Calculated properties

HSE06 run on 2H-AlN, complex of a hafnium-for-aluminum substitution and a magnesium-for-aluminum substitution (Hf(Al)–Mg(Al)), most stable geometry for each charge state (remark: not checked against measurements) finished: (0/-) thermodynamic transition level above the valence band edge = 5.34 eV, pressure coefficient of ε(0/-1) − E_V = 13 meV/GPa, pressure coefficient of the (0/-1) transition level relative to the conduction band, as depth below the CBM = 31 meV/GPa